Computed values

the reaction PFO* → PO* + F* on Ru(0001) was studied in optB88-vdW//rev-vdW-DF2 (remark: not checked against measurements), where its reaction energy E_rxn, non-interacting separate adsorbates equals 0.17 eV.
V_N in an amorphous-HfO2 stack between TiN(001) electrodes (electrode termination layer at interface 1, number of Ti neighbours = 5, sheet density 8.6×10¹³/cm²) was studied in DFT (PBEsol) (remark: one site in one model; only its sign was checked against measurements), where its ΔΦe, positive for increasing effective work function equals -0.05 eV.
the gas-phase reaction Rh(CO)4 → Rh(CO)3 + CO was studied in ωB97M(2)//PBE0-D3(BJ) (remark: not checked against measurements), where its BDE at 298 K equals 95.2 kJ mol⁻¹.
a free-standing (001) nanosheet of β-Ga2O3 (C2/m) containing 3 layers of cations (orientation given in the axes of a 12.2 × 3.0 × 5.8 Å cell, both faces clean) was studied in r2SCAN on r2SCAN+rVV10 geometries (remark: not checked against measurements; it may have no barrier to the lower form; only metastable), where its specific surface energy (mean of both faces) equals 1.69 J m-2, its energy relative to the bulk β (C2/m) phase equals 652.8 meV per cation and its absolute difference in E_vac between the top and bottom surfaces equals 0.10 eV.
Within ωB97X-D3(BJ), the gas-phase reaction WCl5 + SiH(OSiH3)3 → WHCl4 + SiCl(OSiH3)3 (second reactant: a molecular model of a hydride; surface modeled: silica) is found to have an entropy of reaction at 298 K and 1 bar of 40.1 J/(mol K) and a ZPE correction to ΔH_rxn of -1.4 kJ mol⁻¹.
An In atom (bonded to 6 O; to 5 O without the defect; 3.90 Å from the defect) at an O vacancy holding one H (charge -1; as H on metal; the missing O was bonded to 1 In and 2 Ga; nearest metals In at 1.5 Å, Ga at 1.7 Å, Ga at 2.7 Å, Ga at 3.5 Å and In at 3.7 Å) in non-crystalline In-Ga oxide of metal composition In:Ga = 1:1 was studied in r2SCAN meta-GGA (remark: not checked against measurements; a learned potential made the glass; metals trap two of the electrons, and in HSE06 such forms are almost never as stable as charge +1; without the cell's charged background, about 0.2 eV higher per unit of positive charge; with the core hole its sign may differ), where its ΔEB(In 1s, initial state) with respect to the pristine-film In average equals -0.35 eV and its initial-state ΔBE(In 1s) vs. the same atom without the defect equals -0.16 eV.
Si–O bond hydrolysis of the low-k SiCOH model cluster Si(CH3)2F-OSiH3 in liquid water (extra explicit H2O: 3, medium: pure water, mechanism: associative) was studied in ωB97M-V/SMD//B3LYP-D4 (remark: this method missed its lab check), where its electronic energy of the reactant complex relative to the isolated reactants equals -22.8 kJ mol⁻¹, its E_elec rel. to isolated reactants (TS1, Si-O formation, 2 × H transfer) equals 58.3 kJ mol⁻¹, its electronic energy ΔE of the addition intermediate referenced to the free reactants equals 42.1 kJ mol⁻¹, its electronic energy ΔEel of the second TS (H transfer with rupture of the Si–O bond) referenced to the infinitely separated reactants equals 42.3 kJ mol⁻¹ and its electronic energy change from the isolated reactants to the product complex equals -17.6 kJ mol⁻¹.
Within B3LYP-D4/C-PCM, the second intermediate in the aqueous cleavage of the Si-N bond of Si(OSiH3)3-NHSiH3 (a cluster model of silicon oxynitride) by water (helped by H3PO4) (3 further explicit waters, etchant at 1 mol/L, associative path; at this point: adduct) is found to have an internuclear distance of the scissile Si–N bond to the leaving group of 2.040 Å.